The complex formed by Hf-site Al and H at an interstitial site in monoclinic HfO2 (M_tot = 1 μ_B at q = -1, M_tot = 0 μ_B at q = -2, metastable state at q = -1) was studied in HSE06 (remark: one charge is never the lowest (negative U); it has rearranged away from the named sites; one vibration describes it poorly; the host also self-traps holes; from an extrapolated curve; such barriers missed their lab check, and real ones can be far lower), where its classical thermal barrier for hole capture from the 1D configuration-coordinate model, starting charge state -2 equals 0.38 eV.
Within HSE06 on r2SCAN geometries, a Ga atom (bonded to 4 O; 3.18 Å from the defect) at an O vacancy (charge 0; the missing O was bonded to 1 In, 2 Ga and 1 Zn; nearest metals Ga at 1.6 Å, Ga at 1.7 Å, Zn at 1.8 Å, In at 2.8 Å and Ga at 3.2 Å) in amorphous phase of In-Ga-Zn-O with 1:3:6 cation stoichiometry (remark: such values missed their lab check; a learned potential made the glass) is found to have a ⁷¹Ga NMR quadrupolar coupling parameter C_Q of 9.9 MHz.
Within LAK on r2SCAN geometries, hexagonal SiC (4H, P6₃mc) with 3.0×10²¹ Al atoms/cm³ occupying 6.25% of the C positions (charge-neutral periodic doping, hexagonal site bonded to 4 silicon atoms, cell fixed to the undoped r2SCAN lattice, dopant site symmetry 3m, no spin-orbit interaction) (remark: not checked against measurements; another form is close in energy, and other methods may prefer it) is found to have a calculated mean energy of the third-lowest majority-spin impurity band in the gap (above the valence band edge) of 2.11 eV, a calculated bottom of the third-lowest majority-spin impurity band in the gap (above the valence band edge) of 1.22 eV, a calculated top of the third-lowest majority-spin impurity band in the gap (above the valence band edge) of 2.80 eV, a filling of the third-lowest majority-spin impurity band in the gap of 78 %, a share on Al of the third-lowest majority-spin impurity band in the gap of 25 % and a share on Al's neighbors of the third-lowest majority-spin impurity band in the gap of 38 %.
Within transition-state theory on r2SCAN+rVV10, the reaction Ge2H6(g) → GeH3* + GeH3* (dissociative adsorption; the two halves go to facing atoms of two dimer rows) at whichever two nearby dimer atoms give the lowest path (bare Si and bare Si) on clean Si(001)-2×1, strained by −1.5% in its plane (2.29 nm² cell) (remark: this method missed its lab check on barriers; a state with two lone dangling bonds may have a lower, spin-polarized form) is found to have a log10 of the gas-surface reaction rate in s⁻¹ per free site at a reactant gas pressure of 1 Torr and 400 °C of 1.6, a log10 of the gas-surface reaction rate in s⁻¹ per free site at a reactant gas pressure of 1 Torr and 600 °C of 1.7, a log10 of the gas-surface reaction rate in s⁻¹ per free site at a reactant gas pressure of 1 Torr and 800 °C of 1.8, a log10 of the gas-surface reaction rate in s⁻¹ per free site at a reactant gas pressure of 1 Torr and 1000 °C of 1.9, a log10 of the rate constant in s⁻¹ from the adsorbed state at 400 °C of 7.9 and a log10 of the rate constant in s⁻¹ from the adsorbed state at 600 °C of 9.0.
Within r2SCAN-D4//ωB97X-D3(BJ), the gas-phase dissociative ionization e⁻ + Hdmap → (CH3)2NCH2CHCH3 + OH⁺ + 2 e⁻ (parent molecule: 1-dimethylamino-2-propanol) is found to have a 0 K thermochemical threshold energy of 16.82 eV.
Within PBE0-D3(BJ)//ωB97X-D3(BJ), dissociative electron ionisation of an isolated SnF2I molecule giving neutral SnF2, I⁺ and 2 outgoing electrons (remark: not checked against measurements) is found to have a 0 K thermochemical threshold energy of 11.03 eV.
Within ωB97M-V/SMD//B3LYP-D4, aqueous-phase scission of the silicon–nitrogen bond in Si(NH2)3-NHCH3 (a molecular model for SiCN) by the F⁻ ion (associative attack at 1 molar etchant, with 3 more water molecules included explicitly) (remark: this method missed its lab check; ωB97M-V's Si-N barriers are far below those from measured etch rates) is found to have a Gibbs free energy barrier at 25 °C (largest rise from the reactants or any preceding minimum) of 73.7 kJ mol⁻¹, a per-bond log10 TST rate (rate in s⁻¹) for 1 M etchant at T = 25 °C of -0.1 and an Eyring log(k_2/M⁻¹ s⁻¹) per bond at 25 °C and infinite dilution of -0.1.
Within PBE0-D3(BJ)//ωB97X-D3(BJ), the gas-phase dissociative ionization e⁻ + As(vinyl) → As + C2H3⁺ + 2 e⁻ (remark: not checked against measurements) is found to have a 0 K thermochemical threshold energy of 11.62 eV.